With r²SCAN, we obtain for Mn2BeAl (space group No. 225) a strain at the best simple match to Ge(001) that keeps its symmetry of 2.8 %.
Calculations on BaMgGeO4 (space group No. 82) with r²SCAN yield a strain at the best simple match to Ge(001) that keeps its symmetry of 0.8 %.